Computed values

niobium titanium selenide (NbTi2Se6) [No. 148] was studied in r2SCAN+D3(BJ), where its lowest zone-center optical phonon frequency (negative if imaginary) equals 91.63 cm^-1.

ordered Ti0.5Zr0.5TaGe [No. 107] was studied in WC (remark: doubtful: it includes the strain energy of another functional's geometry), where its enthalpy of formation equals -0.58 eV atom⁻¹.